First-principles data

Task: estimate the r²SCAN result for Si3≡C• + NH<sub>2</sub> near the polar-face SiO<sub>2</sub>/4H-SiC interface (1.0 Å inside 4H-SiC from interface 2, SiO<sub>2</sub>/4H-SiC on the (000-1) C face) (remark: one site in one model; its depth differs with its charge; this method missed its lab check).
Answer: N-H bond length, charge state 0 1.006 Å, nitrogen–hydrogen harmonic stretching wavenumber, charge state 0 3575 1/cm, anharmonic N-H stretch vibration wavenumber, q = 0 3418 1/cm, harmonic N–D stretching frequency, charge state 0 2613 1/cm and anharmonic N–D stretching-mode wavenumber (q = 0) 2528 1/cm